DFT results

Cu [Fm-3m], randomly located boron interstitial defects (B_i), 2.9 per 100 lattice sites by DFT (PBEsol) -> typical dNN(B–B) 4.30 Å, typical interatomic distance from boron to the closest copper atom 1.94 Å, typical dNN(Cu–Cu) 2.48 Å
WC [P-6m2], B randomly substituted for C, 2.9 per 100 lattice sites, or 6% of the C sites by DFT (PBEsol) -> typical dNN(B–B) 5.19 Å, typical interatomic distance from boron to the closest carbon atom 2.83 Å, typical interatomic distance from boron to the closest tungsten atom 2.20 Å, typical dNN(C–C) 2.83 Å, typical interatomic distance from carbon to the closest tungsten atom 2.19 Å, typical dNN(W–W) 2.83 Å
MoSi2 [I4/mmm], B randomly substituted for Si, 5.8 per 100 lattice sites, or 9% of the Si sites by DFT (PBEsol) -> typical dNN(B–B) 2.98 Å, typical interatomic distance from boron to the closest molybdenum atom 2.46 Å, typical interatomic distance from boron to the closest silicon atom 2.44 Å, typical dNN(Mo–Mo) 3.14 Å, typical interatomic distance from molybdenum to the closest silicon atom 2.56 Å, typical dNN(Si–Si) 2.58 Å